Cr₂MnRu [P4mm, #99] by r²SCAN → plasma frequency 2.21 eV, rms Fermi velocity 2.90 ×10⁵ m/s, resistivity times mean free path 35.0 ×10⁻¹⁶ Ω m², lowest plasma frequency 1.86 eV, highest plasma frequency 2.36 eV, resistivity times mean free path along best axis 28.8 ×10⁻¹⁶ Ω m²
Li(NH3)B3H8 [Cc] by r2SCAN+rVV10 shifted to the HSE06 gap → onset of direct absorption at 1 per μm 7.49 eV, calculated onset above band gap 0.09 eV, onset of direct absorption at 10 per μm 7.71 eV, direct absorption at 589 nm 0.00 per μm, efficiency of an ideal solar cell 0.5 μm thick by direct absorption 0.0 %
Ca₂Ni₃ZnAs₄ [P4̄m2, #115] by r²SCAN → states at the Fermi level per eV per atom of its element (Ca 3d) 0.13, states at the Fermi level per eV per atom of its element (Ni 3d) 0.50, states at the Fermi level per eV per atom of its element (Zn 3d) 0.011, states at the Fermi level per eV per atom of its element (As 4s) 0.022, states at the Fermi level per eV per atom of its element (As 4p) 0.27
BaZn₃Ga₂ [C2/m, #12] by r²SCAN → colour CIELAB (L*) 83, colour CIELAB (a*) 2, colour CIELAB (b*) -4, colour CIELAB (C*) 4
Sr2NbVO6 [I4/m] by r2SCAN+U shifted to the HSE06 gap → refractive index at long wavelengths 2.22, electronic permittivity 4.93, refractive index at 589 nm 2.33, birefringence at long wavelengths 0.010, birefringence at 589 nm 0.027, onset of direct absorption at 1 per μm 3.48 eV
AuBi [P6₃/mmc, #194] by r2SCAN+rVV10 → mean Bader basin volume (Au) 23.5 Å³, mean Bader basin volume (Bi) 26.9 Å³
Na₃Cr₂NpSe₆ [C2/m, #12] by r²SCAN → hole mass (at 7° from [101]) 2.5 m_e, hole mass (along b) 3.3 m_e, hole mass (at 3° from [10−1]) 3.5 m_e
weberite-type Ag₂CoGaF₇ by r2SCAN+U shifted to the HSE06 gap → refractive index at 589 nm (along a) 1.62, refractive index at 589 nm (along b) 1.61, refractive index at 589 nm (along c) 1.61